First-principles data

According to HSE06 hybrid DFT, a BaIrPtO6(11-20) slab (P312, trigonal) (slab thickness = 7.9 Å) has a net magnetization of 0.04 μB/atom.